First-principles data

According to HSE06 on r2SCAN geometries, β-Ga2O3:Cl (C2/m) with [Cl] = 3.2×10²¹ cm⁻³ (5.56% of the O sites) (periodic array of neutral dopants, site beside 3 Ga (1 of them tetrahedral), at the undoped r2SCAN lattice, no spin-orbit coupling) (remark: this method missed its lab check) has a theoretical Δ(E_C − E_V) of the pristine host with the same density n of jellium-compensated electrons of -0.297 eV, an increase in the optical gap ΔE_g,opt (undoped host, equal electron density in jellium) of 1.768 eV, an optical effective mass m*_opt of the dopant-free host with as many extra electrons and a uniform neutralizing background of 0.539 m₀ and an unscreened plasma energy ħω_p of the undoped host at the same electron density in jellium of 2.85 eV.
According to HSE06 on r2SCAN+rVV10 geometries, (Li, In) co-doped layered hexagonal ZnO with 8.33% Li and 8.33% In on the cation sites, layers held flat (zero stress, one Zn40Li4In4O48 special quasirandom structure (SQS)) (remark: not checked against measurements) has a VBM relative to wurtzite, aligned at the anions of 0.06 eV and an E_CBM − E_CBM(wurtzite), aligned at the anions of 0.13 eV.